Calculated properties

r2SCAN on r2SCAN+rVV10 geometries gives a surface Ge atom (bonded to O and 2 Ge, and to C of the adsorbate; 1.5 Å below the adsorbate-free surface's top heavy atom) beside reacted C2H4 (inserted into a surface Ge-Ge bond) on Ge(100)-(2×1) with one OH and one H coadsorbed on each dimer in a non-alternating arrangement along the row (θ = 0.78 nm⁻²) (remark: other products may be lower) a ground-state QTAIM charge of Ge of 0.97 e and a q_Bader(Ge) with the core hole (hole charge included) of 0.78 e.